DFT results

## reaction [Cr(C2H3N3)(H2O)5]³⁺ ⇌ [Cr(C2H3N3)(OH)(H2O)4]²⁺ + H⁺ in aqueous solution, ligand, in any protonation state: 1,2,4-triazole
PBE0-D3(BJ)/SMD//B3LYP-D4 with 12 explicit outer waters results
remark: the same calculation in ωB97M-V/SMD missed its lab check; the method's mean absolute error on like measurements is 2.2 log units
pK_a at 25 °C: 4.5